HSE06 at r2SCAN's lattice run on diamond cubic Si [Fd-3m], C on Si's site next to interstitial Cl, charge +1, C1 symmetry, local vibrational mode: the 2nd highest of 3, mainly a stretch of Si-C finished: harmonic wavenumber (64-site cell, one k-point) = 623 cm-1
ωB97M-V/SMD//B3LYP-D4 with no outer waters run on [BiF2(OH)(H2O)2](aq), distorted square pyramidal, singlet finished: intrinsic atomic orbital charge on Bi = 1.82 e, mean intrinsic atomic orbital charge per F ligand = -0.72 e, intrinsic atomic orbital charge on the hydroxide ligand = -0.57 e, mean intrinsic atomic orbital charge per water ligand = 0.09 e, intrinsic atomic orbital charge on the most positive H = 0.427 e
transition-state theory on r2SCAN+rVV10 run on Si28B6P4O75 glass (a borophosphosilicate with Si, B and P in the atomic proportions 14:3:2), one HF molecule (remark: not checked against measurements; the glass is a bond-switching model; may hold only below about 10^1 Pa; for the intact gas, which may also react with the glass; uncertain by an order of magnitude or more; a real film may be far more permeable) finished: log10 of the permeability in mol/(m s Pa) (dilute gas, 25 °C, median over 5 cells) = -13.3
ωB97M-V//r2SCAN+rVV10 run on SiF2 adsorbate on a bare α-Al2O3(0001) slab, coverage 0.73 per nm², reacted: split into Si (on O) and 2 × F (on Al), 2 Si-F bonds opened (remark: not checked against measurements; other products may be lower) finished: reactive adsorption energy from the gas (negative if exothermic) = -3.61 eV
r2SCAN run on a-InZnO (In:Zn = 1:1), O atom (bonded to 2 In and 1 Zn; 3.49 Å from the defect) at interstitial H (charge -1; as a hydroxyl; nearest metals In at 2.6 Å, In at 2.7 Å, In at 2.7 Å, Zn at 2.9 Å and Zn at 3.1 Å) (remark: such values missed their lab check; a learned potential made the glass; metals trap two of the electrons, and in HSE06 such forms are almost never as stable as charge +1; includes a lasting rearrangement of the glass; the sign means little, as η is near 1) finished: quadrupole coupling C_Q of ¹⁷O = -5.87 MHz, field-gradient asymmetry η = 0.90
RPBE on r2SCAN geometries run on cubic AuCu3 [Pm-3m, No. 221], 1/6[11-2](111) slip, between atomic planes 2.22 Å apart, under 3% tensile strain along the plane's normal, counting the work against that constant stress (remark: not checked against measurements) finished: unstable stacking fault energy (relaxed only along the normal) = 105 mJ/m², fault energy after the whole slip (relaxed only along the normal) = 90.9 mJ/m²
r2SCAN on r2SCAN+rVV10 geometries run on bare a-InGaZnO4, N atom (bonded to 2 C and Hf) of intact adsorbed HfCp(NMe2)3, coverage 0.86 per nm² (remark: one small patch, and a learned potential made the glass) finished: Bader charge of N (ground state) = -1.26 e, Bader charge of N (with the core hole, counting its charge) = -1.20 e, adsorbate's gain of Bader electrons with the core hole (which overstates the charge transfer) = 0.17
optB88-vdW//rev-vdW-DF2 run on the reaction WO2Cl* → WO2* + Cl* on Si-terminated tetragonal WSi2(112) (remark: the same calculation in rev-vdW-DF2 missed its lab check; the saddle has no imaginary mode on a rigid slab; the surface itself rearranges) finished: activation barrier from the adsorbed reactant = 0.27 eV
RPBE//rev-vdW-DF2 run on elementary step cyclo[CH2CH2CH2CH2CH2CH2]_ads → cyclo[CH2CH2CH2CH2CH2CH]_ads + H_ads at the Si-terminated Mo5Si3(110) surface (remark: no saddle was found on the path) finished: energy of the proposed path's top relative to the gas-phase reactant = 1.58 eV
r2SCAN+rVV10 run on amorphous SiN:H containing 20 at.% hydrogen (modeled as Si44N62H26), reaction Si-H + CH3OH → Si-OCH3 + H2 of one molecule with one Si-H bond, at the bond with the lowest transition state found (remark: barely checked against measurements; the glass is a bond-switching model; probably about 0.2 eV too low, to judge by coupled cluster on molecules) finished: activation barrier (from the molecule's lowest state beside the bond) = 1.52 eV
LAK on r2SCAN geometries run on In-Ga-Zn oxide (amorphous, 1:2:1 metal atomic ratio), O atom (bonded to 2 In and 1 Ga; 3.96 Å from the defect) at an O vacancy holding one H (charge -1; as H on metal; the missing O was bonded to 2 In and 1 Ga; nearest metals Ga at 1.6 Å, In at 1.9 Å, In at 2.3 Å, In at 3.2 Å and Zn at 3.3 Å) (remark: such values missed their lab check; a learned potential made the glass; metals trap two of the electrons, and in HSE06 such forms are almost never as stable as charge +1) finished: quadrupole coupling C_Q of ¹⁷O = 5.26 MHz
r2SCAN run on Pb2ZrTiO6 [R3m], interstitial Cl (remark: the guest may have taken a host atom's site; this charge state isn't settled) finished: distance from the Cl atom to its nearest neighbour, Ti (charge +1) = 2.37 Å
optB88-vdW//rev-vdW-DF2 run on adlayer of NO on the Al-terminated (110) surface of Al3Ta, 1.4 nm² cell (remark: not checked against measurements; the surface itself rearranges; at best metastable in rev-vdW-DF2; lies above a mixture of thinner and denser layers in rev-vdW-DF2) finished: mean adsorption energy per adsorbate (negative if bound) (4.3 per nm²) = -2.50 eV
PBEsol ΔSCF on r2SCAN+rVV10 geometries run on dried amorphous SiO2, with strained, exposed Si and 1.4 free OH per nm², N atom (bonded to H, C and N) of intact adsorbed 1,2,4-triazole, coverage 0.69 per nm² (remark: not checked against measurements; one small patch, and a learned potential made the glass; the surface is metastable, as it has a lower form; less sure, as electrons probably drifted into a level that the hole pulls down) finished: core-level N 1s binding-energy shift (relative to N bonded to H, C and N in gaseous triazole) = 1.39 eV
rev-vdW-DF2 run on RuCl2(CO)3* + O* → RuCl2(CO)2* + CO2* step on the (0001) surface of Ru (remark: the saddle is only one stage's, and another may be higher; DFT didn't follow the whole path; further bonds break past the saddle) finished: Ru-C distance in the transition state (breaking bond) = 2.45 Å, C-O distance in the transition state (forming bond) = 1.33 Å, magnitude of the transition state's imaginary frequency (rigid slab) = 105 cm-1, net Bader charge on the adsorbate in the transition state = -1.66 e, zero-point correction to the forward barrier = 0.00 eV
r2SCAN run on In-Ga-Zn oxide (amorphous, 2:3:1 metal atomic ratio), O atom (of those within 4 Å) whose 1s level changes most at an O vacancy holding one H (charge -1; with two electrons trapped on metals) (remark: such values missed their lab check; a learned potential made the glass; most sites may ionize in a larger cell; some sites include a lasting rearrangement of the glass; most sites are probably less stable than at charge +1) finished: size of the quadrupole coupling C_Q of ¹⁷O (mean over 6 sites) = 4.35 MHz, size of the quadrupole coupling C_Q of ¹⁷O (lowest of 6 sites) = 2.92 MHz, size of the quadrupole coupling C_Q of ¹⁷O (highest of 6 sites) = 5.77 MHz, scatter (1σ) of the size of the quadrupole coupling C_Q of ¹⁷O (over 6 sites) = 1.20 MHz
HSE06 on r2SCAN geometries run on In-Ga-Zn oxide (amorphous, 2:2:1 metal atomic ratio), Ga atom (bonded to 5 O at 1.87 to 1.98 Å), defect-free, quenched sample 8 (remark: such values missed their lab check; a learned potential made the glass) finished: quadrupole coupling C_Q of ⁷¹Ga = 6.1 MHz
r2SCAN run on Ni2Al3 [P-3m1], C trapped at a vacancy of Ni, C next to 4 Al (remark: rough, from a coarse k-mesh) finished: relaxation volume = -2.6 Å³
PBEsol + defect scattering theory run on TiSi2 [Fddd], Re on Si's site, with a the shortest axis and c the longest (remark: not checked against measurements) finished: residual resistivity in the dilute limit (averaged over directions) = 28.2 μΩ cm per at.%
r2SCAN run on NbC [Fm-3m], cleavage on the (211) plane, a cut that shares one atomic plane's atoms between the two sides, with C outermost on one side and Nb on the other (remark: not checked against measurements; r2SCAN probably overstates the clean faces' magnetism; this cut was chosen for its relaxed work, and a flat one may break fewer bonds) finished: rigid work of separation (both faces together, unrelaxed) = 8.34 J/m², peak traction (in rigid separation) = 53.6 GPa, opening at the peak traction = 0.6 Å, rigid work of separation per broken bond = 1.60 eV
r2SCAN+rVV10 run on cubic rocksalt (B1) AlN with calcium and zirconium substituting 4.17% and 4.17% of the cations, respectively, stress-free, one quasi-random Al44Ca2Zr2N48 cell (remark: not checked against measurements) finished: lattice constant a = 4.108 Å
ωB97M-V//PBE0-D3(BJ) run on gas-phase reaction Si(OtBu)4 + HF → SiF(OtBu)3 + tBuOH (remark: not checked against measurements) finished: reaction enthalpy at 298 K = -30.1 kJ/mol, Gibbs energy of reaction at 298 K and 1 bar = -49 kJ/mol, Gibbs energy of reaction at 500 K and 1 bar = -64 kJ/mol, Gibbs energy of reaction at 700 K and 1 bar = -79 kJ/mol
DD-RSH-CAM run on ZrSiO4 [I41/amd], interstitial W (remark: a lower state may be missing; the carriers may be the host's own; a charge may not be stable; this method missed its lab check) finished: lowest stable charge = -4 e
B3LYP-D4/C-PCM run on hydrolysis of the Si–N bond in the SiCN cluster model Si(CH3)3-NHSiH3 by H2O in aqueous solution, 3 further explicit waters, in pure water, direct path with no adduct (remark: this method missed its lab check; ωB97M-V's Si-N barriers are far below those from measured etch rates) finished: Gibbs energy rise at 25 °C (between the two points that set ωB97M-V's barrier) = 121.2 kJ/mol
r2SCAN run on monoclinic HfO2 [P21/c], Br on O's site, on the O site with 3 Hf neighbours at a mean 2.08 Å, net spin 1 μB at charge +2 and 0 μB at charge +1 (remark: it has rearranged away from the named sites; one charge is never the lowest (negative U)) finished: mass-weighted displacement ΔQ between the charge states (+2/+1) = 3.84 amu^½ Å, largest displacement of an atom between the charge states (+2/+1) = 0.30 Å
transition-state theory on optB88-vdW//r2SCAN+rVV10 run on W (110), bare, reaction [C6H5N]H* + Hf(MeCp)2Me(OMe) → [C6H5N]Hf(MeCp)2(OMe)* + CH4 (Hf(MeCp)2Me(OMe) = methoxo(methyl)bis(methylcyclopentadienyl)hafnium) at a full inhibitor layer of aniline (bound by aniline → C6H6N* + ½ H2; 2.0 per nm²), 1.48 nm² cell, gas at 10 Pa (remark: not checked against measurements; a spectator ligand has slipped on or left its metal; with estimated vibrations) finished: log10 of the rate constant of the reaction from the adsorbed state in s⁻¹ (250 °C) = -0.1
r2SCAN+rVV10 run on free-standing h-BN monolayer with an Co adatom (remark: not checked against measurements) finished: binding energy of the free neutral atom to the sheet (positive if bound) = 0.76 eV
HSE06 run on Si2N2O layer on the (001) surface of silicon, Si atom (bonded to 1 O at 1.68 Å and 3 Si at 2.33 to 2.53 Å; 1.1 Å into the Si from the interface) in a stack (remark: one small model of the interface) finished: intrinsic-atomic-orbital (IAO) charge of Si (ground state) = 0.59 e
PBEsol run on AlN (wurtzite), Zn content 8.33% and V content 4.17% of cation sites, stress-free, one quasi-random Al42Zn4V2N48 cell (remark: the same calculation in HSE06 missed its lab check) finished: calculated band gap (counting any defect levels) = 1.50 eV
r2SCAN run on a-InZnO (In:Zn = 5:1), In atom (neighbours O at 2.03, 2.09, 2.11, 2.26 and 2.28 Å; nearest metal In at 2.99 Å; 2.39 Å from the defect) at interstitial H (charge +1; as a hydroxyl; nearest metals In at 2.4 Å, Zn at 2.5 Å, In at 2.6 Å, Zn at 2.9 Å and In at 3.2 Å) (remark: not checked against measurements; a learned potential made the glass; without the cell's charged background, about 0.2 eV higher per unit of positive charge; with the core hole its sign may differ) finished: initial-state In 1s binding-energy shift (relative to its element's mean in the defect-free film) = 0.30 eV, initial-state In 1s binding-energy shift (relative to the same atom without the defect) = 0.51 eV
optB88-vdW//rev-vdW-DF2 run on surface reaction BH2OC(CH3)(CHC(CH3)(O))_ads → acac_ads + BH2_ads on Ni(111), acac: acetylacetonate (remark: not checked against measurements) finished: reaction energy (each species adsorbed separately) = 0.28 eV
PBEsol run on polar orthorhombic (Pca2_1) Hf0.5Zr0.5O2, Al on 3.12% of cation sites, Ga on 3.12% of cation sites, compensating O vacancies on 1.56% of O sites, stress-free, one quasi-random Hf15Zr15AlGaO63 cell (remark: not checked against measurements) finished: mean optical permittivity = 5.24